{"compound": "LaTc2Si2B", "space_group": "P4/mmm, #123", "method": "r2SCAN meta-GGA", "optical dielectric constant (real part, 633 nm)": 0.30, "imaginary permittivity ε″ at 633 nm": 19}
{"compound": "TiWGe", "space_group": "Pnma, #62", "method": "r2SCAN meta-GGA", "optical dielectric constant (real part, 633 nm)": 5.5, "imaginary permittivity ε″ at 633 nm": 24}